Compound  Space group  Case  Theory  Calculated band gap [eV]
nickel diantimonide (NiSb₂)  Pa3̄, no. 205  (001) slab, 9.3 Å thin film  HSE12s  0.00
SrZnAsF  -  (100) thin film, ≈8 Å thick, As → P substitution at the outermost As sites  vdW-DF2  0.85
Nb4B2SnAs  P-6m2  (11-20) surface, 5.0 Å film  r2SCAN+SOC  0.00
LaPt₄CuGa₂  R3̄m, no. 166  (112̄0) slab, 4.2 Å thin film  DFT-PBEsol  0.00